Formula & Symmetry & Method & Result \\
\hline
DyNiP & P63/mmc & DFT-r2SCAN & root-mean-square displacement of Dy along one axis at 298 K 0.072 angstrom; root-mean-square displacement of Ni along one axis at 298 K 0.076 angstrom; root-mean-square displacement of P along one axis at 298 K 0.071 angstrom \\
trigonal calcium tin bromide Ca$_{2}$SnBr$_{6}$ & P-31m & r2SCAN+rVV10 & root-mean-square displacement of Ca along one axis at 298 K 0.157 angstrom; root-mean-square displacement of Sn along one axis at 298 K 0.188 angstrom; root-mean-square displacement of Br along one axis at 298 K 0.176 angstrom \\
orthorhombic Zn$_{2}$SiO$_{5}$ & Imm2 & DFT-r2SCAN & root-mean-square displacement of Zn along one axis at 298 K 0.091 angstrom; root-mean-square displacement of Si along one axis at 298 K 0.077 angstrom; root-mean-square displacement of O along one axis at 298 K 0.108 angstrom \\
monoclinic AgYSeS & P2$_{1}$ & DFT-r2SCAN & root-mean-square displacement of Ag along one axis at 298 K 0.152 angstrom; root-mean-square displacement of Y along one axis at 298 K 0.096 angstrom; root-mean-square displacement of Se along one axis at 298 K 0.099 angstrom; root-mean-square displacement of S along one axis at 298 K 0.100 angstrom \\
GaAl3As4 & P-43m & DFT-r2SCAN & root-mean-square displacement of Ga along one axis at 298 K 0.092 angstrom; root-mean-square displacement of Al along one axis at 298 K 0.090 angstrom; root-mean-square displacement of As along one axis at 298 K 0.084 angstrom \\
hexagonal cobalt niobium sulfide CoNb$_{4}$S$_{8}$ & P6$_{3}$/mmc & DFT-r2SCAN & root-mean-square displacement of Co along one axis at 298 K 0.082 angstrom; root-mean-square displacement of Nb along one axis at 298 K 0.064 angstrom; root-mean-square displacement of S along one axis at 298 K 0.072 angstrom \\
monoclinic barium yttrium silver sulfide Ba$_{2}$YAg$_{5}$S$_{6}$ & C2/m & DFT-r2SCAN & root-mean-square displacement of Ag along one axis at 298 K 0.149 angstrom; root-mean-square displacement of Ba along one axis at 298 K 0.104 angstrom; root-mean-square displacement of Y along one axis at 298 K 0.093 angstrom; root-mean-square displacement of S along one axis at 298 K 0.104 angstrom \\
rhombohedral manganese iron chromium oxide Mn$_{2}$FeCr$_{3}$O$_{8}$ & R-3m & r2SCAN+U & root-mean-square displacement of Mn along one axis at 298 K 0.073 angstrom; root-mean-square displacement of Fe along one axis at 298 K 0.068 angstrom; root-mean-square displacement of Cr along one axis at 298 K 0.060 angstrom; root-mean-square displacement of O along one axis at 298 K 0.071 angstrom \\